{"compound": "C2NTi8(001) slab", "space_group": "C2/m, no. 12", "system": "13.4 Å film", "method": "PBEsol", "E_vac − E_F [eV]": 4.31}
{"compound": "Pd3InSn", "space_group": "C2/m", "method": "r²SCAN+rVV10", "ΔH_f [eV atom⁻¹]": -0.50}
{"compound": "F6MgTl2Zn", "space_group": "P4/mmm, no. 123", "method": "PET-MAD-S 1.6 (machine-learned potential)", "ΔH_f [eV atom⁻¹]": -2.74}
{"compound": "Ge2Pt2Zn", "space_group": "P-3m1, no. 164", "method": "PBEsol", "lowest optical phonon frequency at Γ (imaginary shown as negative) [1/cm]": 44.19}
{"compound": "AuGaZr4(101) slab", "space_group": "P4/mcc, no. 124", "system": "6.3 Å film", "method": "r²SCAN", "surface energy [J/m^2]": 1.69}
{"compound": "HfSi2O6", "space_group": "C2/c", "method": "PBEsol", "average high-frequency dielectric constant": 3.116, "directionally averaged long-wavelength refractive index": 1.765}
{"compound": "C2NbV2(11-20) slab", "space_group": "R-3m, no. 166", "system": "9.0 Å film", "method": "LDA", "E_vac − E_F [eV]": 3.61}
{"compound": "FeRuTi6", "system": "thin (100)-oriented layer, about 11 Å thick ({110} on the underlying tetragonal axes)", "method": "AM05", "N(E) within ~0.2 eV of E_F [states/eV per atom]": 1.136}
{"compound": "Ge4SSe3", "system": "Te(Se) center (site 1 of 2) in a sheet, 16.7% Te", "method": "HSEsol", "calculated maximum gap around the Fermi energy [eV]": 1.254, "calculated gap between the highest occupied and lowest unoccupied levels [eV]": 1.254}
{"compound": "WMo4S10", "space_group": "Cm", "system": "sheet, 1 layer", "method": "optB88-vdW", "remark": "doubtful: it includes the strain energy of another functional's geometry", "ΔH_f [eV atom⁻¹]": -1.01}
{"compound": "La8Sb5Te", "space_group": "I-4, no. 82", "system": "V(Sb)[0] center (site 1 of 2), 28-atom cell", "method": "LDA", "N(E) within ~0.4 eV of E_F [states/eV per atom]": 1.069}
{"compound": "S4SnV", "space_group": "Pmn21, no. 31", "system": "nanosheet, 1 layer", "method": "BEEF-vdW", "remark": "doubtful", "E_vac − E_F [eV]": 6.23}
{"compound": "TlSe-type InGaTe2", "space_group": "I4/mcm", "system": "Au substituting for In, 25% Au", "method": "AM05", "calculated gap between the highest occupied and lowest unoccupied levels [eV]": 0.000}
{"compound": "Ag4Pt", "space_group": "I4/m, no. 87", "method": "AM05", "remark": "doubtful: it includes the strain energy of another functional's geometry", "ΔH_f [eV atom⁻¹]": 0.02}
{"compound": "B12BaY", "space_group": "Fm-3m, no. 225", "method": "HSE06", "N(E) within ~0.4 eV of E_F [states/eV per atom]": 0.063}
{"compound": "CuGe2MnSr(100) slab", "space_group": "I-4m2, no. 119", "system": "6.3 Å film", "method": "HISS", "remark": "doubtful", "electron spin polarization in an energy window around E_F [%]": 49.09}